Computed values

| Compound | Space group | System | Theory | Remark | Result |
|---|---|---|---|---|---|
| alpha-Ge3N4 | - | -1.6% biaxial strain parallel to (0001) | PET-OMAD-S (machine-learned potential) | - | total energy per atom referenced to zero strain 6.913 meV per atom; mean in-plane stress σ∥ (positive = tensile) -5.560 GPa |
| Ba2O6TaTi | P4/mmm | (110) in-plane biaxial strain of -3%, no out-of-plane cell relaxation | DFT-PBEsol | doubtful | total energy per atom referenced to zero strain 36.86 meV per atom |
| TiNi4Al | F-43m | -0.8% biaxial strain in the (001) plane | CHGNet 0.3.0 (machine-learned potential) | - | total energy per atom referenced to zero strain 0.916 meV per atom; mean in-plane stress σ∥ (positive = tensile) -1.505 GPa |
| O3SiZn | C2/m | +3% [010] uniaxial strain, lateral dimensions fixed | DFT (r2SCAN) | - | total energy per atom referenced to zero strain 9.286 meV per atom; σ_uniaxial (tensile > 0) 10.12 GPa |
| AlGaN3Y | Cm | uniaxial [001] strain of +1.5% | PET-MAD-S 1.6+D3(BJ) (machine-learned potential) | - | total energy per atom referenced to zero strain 1.895 meV per atom; σ_uniaxial (tensile > 0) 3.155 GPa |
| S3Ti | P21/m | +0.75% biaxial strain parallel to (001) | PBE+D3(BJ) | - | total energy per atom referenced to zero strain 0.812 meV per atom; mean in-plane stress σ∥ (positive = tensile) 1.167 GPa |
| wurtzite MgO | P63mc | -1.5% biaxial strain in the (11-20) plane | rigid-ion Morse (force field) | - | total energy per atom referenced to zero strain 1.513 meV per atom; mean in-plane stress σ∥ (positive = tensile) -1.221 GPa |
| NaO4I | I41/a | -1.2% uniaxial strain along [110] | DFT (LDA) | - | total energy per atom referenced to zero strain 0.403 meV per atom; σ_uniaxial (tensile > 0) -0.766 GPa |